Calculated properties

Task: estimate the r²SCAN result for Mg2NbPt9 (space group P4/mmm).
Answer: N(EF) with SOC 0.71 per eV per atom and cohesive energy including spin-orbit coupling 5.34 eV atom⁻¹

Q: What does r²SCAN give for Mg4Ta3NbN8 (space group R-3m)?
A: The N(EF) with SOC is 0.28 per eV per atom and the cohesive energy including spin-orbit coupling is 5.89 eV atom⁻¹.